trigonal InAlPSb (space group #156) / PET-OMat-S (machine-learned potential) / lowest optical phonon at the zone centre (negative if imaginary) 46.62 cm⁻¹
rhombohedral YGa3O6 (space group #146) / DFT (PBEsol) / mean electronic relative permittivity 4.473 / long-wavelength refractive index (mean over directions) 2.115 / birefringence (extraordinary less ordinary index) -0.053
CsRbSiBrI5 (space group Imm2), (010) surface, 7.9 Å film / HSE06@PBE / ionization potential 6.23 eV
BaPbSn2F8, V_F[0] (site 4 of 4) in a sheet, 24-atom cell / HSE03 / calculated widest gap near the Fermi level 2.808 eV / calculated gap between filled and empty levels 1.770 eV / net spin moment of the cell 1 μB / largest spin moment on one atom 0.478 μB
monoclinic GaAl5PSb2As3 (space group #6) / PET-OMat-S (machine-learned potential) / volume 25.2 Å³/atom
CdZnSeTe (space group P3m1), (11-20) surface, 4.3 Å film / PET-OMat-S (machine-learned potential) / surface energy 0.10 J/m2
rutile SnO2, Cl_O, under -0.8% of biaxial strain in the (001) plane, 1 in 16 / MACE-MPA-0 (machine-learned potential) / substitution energy 3.86 eV
HfZrS3Se (space group P3m1), Cl substituting for S (site 3 of 3), 1 in 12 / r2SCAN+D3(BJ) (remark: doubtful) / net spin moment of the cell 0.122 μB / largest spin moment on one atom 0.021 μB
orthorhombic Mo2SBr2 (space group #63), Mo_i[0], 30-atom cell / r2SCAN+rVV10 / largest shift of a host atom 0.352 Å
rhombohedral ordered Al0.5Ga1.5O3 (space group #146), Sn_Al, 1 in 4 / PBE+D3 (remark: doubtful: it includes the strain energy of another functional's geometry) / substitution energy 5.94 eV
Ge4SSeTe2 (space group Cm), (010) surface, 4.0 Å film / DFT (PBEsol) / mean distance to the nearest neighbour 2.561 Å / distance between the film's outermost nuclei 2.437 Å / shortest distance between two atoms 2.433 Å
monoclinic GaAl3B2N6 (space group #8), Sn_Al (site 3 of 3), 1 in 9 / DFT-LDA / net spin moment of the cell 0.995 μB / largest spin moment on one atom 0.390 μB
rhombohedral MoSiC2 (space group #160) / PET-OMAD-S (machine-learned potential) / shear modulus (Hill average) 84.68 GPa / Young's modulus (Hill average) 224.6 GPa / elastic constant C11 333.1 GPa / elastic constant C12 132.3 GPa / elastic constant C13 148.8 GPa / elastic constant C33 431.1 GPa
tetragonal NiZn, (110) slab, 9.4 Å film / DFT (PBE) / calculated band gap 0.00 eV
YOI (space group P4/nmm), sheet, 1 layer / PBE+D3(BJ) / calculated smallest direct gap 3.933 eV
monoclinic ordered W0.5Mo0.5 (space group #12) / DFT (PBEsol) / density of states within about 0.4 eV of the Fermi level 0.565 states/eV per atom
monoclinic CdV2O6 (space group #12), (010) slab, 7.2 Å film / DFT (PBEsol) / ionization potential 7.52 eV
tetragonal HfC (space group #139), S_C, under +0.5% of biaxial strain in the (001) plane, 1 in 16 / DFT (PBEsol) / density of states within about 0.4 eV of the Fermi level 0.173 states/eV per atom
trigonal Zn7InS8 (space group #156), far pair / DFT (PBEsol) (remark: doubtful) / interaction energy of the pair (negative for attraction) -0.670 eV
InAl6, (100) film, about 14 Å thick ({221} on the underlying cubic axes), with Ga for the outermost Al / DFT-LDA / work function 4.30 eV
TiO2(B) (space group C2/m), (110) surface, 3.6 Å film / DFT (PBEsol) / electron affinity 4.34 eV [experimental value: TiO2 (phase not stated): electron affinity 4.8 eV (single crystal, (110) face, derived from measured work function minus bulk Fermi level depth, UPS and conductivity)]
trigonal HfTiS2Se2 (space group #164), Br_S, 25% Br / PBE+D3(BJ) / density of states within about 0.4 eV of the Fermi level 0.418 states/eV per atom
Ga2PSb (space group P-4m2), neutral Li interstitial, 32-atom cell, from the pure elements / DFT (PBE) / formation energy -0.12 eV
tetragonal CoRhCu2Al8 (space group #89) / PET-OMat-S (machine-learned potential) / bulk modulus 97 GPa
orthorhombic ZrTiNbN3 (space group #44), (010) slab, 8.8 Å film / r2SCAN meta-GGA / work function 2.53 eV
trigonal HfZrTiSe6 (space group #156), Lu_Zr, 1 in 4 / PBE+D3(BJ) / lattice constant a 3.663 Å / lattice constant c 17.88 Å / mean distance from the doped site to its 6 nearest neighbours 2.725 Å / change in volume per atom 0.568 %
Zn2GeSiN4 (space group Pc) / revPBE (remark: doubtful: it includes the strain energy of another functional's geometry) / formation energy -0.46 eV/atom
cubic KLaHfTiO6 (space group #216) / GW (G0W0 from PBEsol) / calculated band gap 3.78 eV
tetragonal Zr2Au (space group #139), (101) slab, 9.4 Å film / DFT (PBEsol) / density of states within about 0.2 eV of the Fermi level 0.855 states/eV per atom
ordered Sn2.5Ge2.5H2, sheet / PBE+D3(BJ) / electron affinity 4.14 eV
CdI2-type HfS2 / rVV10 / electron effective mass 0.62 m_e
SnSb2Te4 (space group R-3m), neutral Te-on-Sn antisite, 28-atom cell, from the pure elements / r2SCAN+rVV10 / formation energy 1.56 eV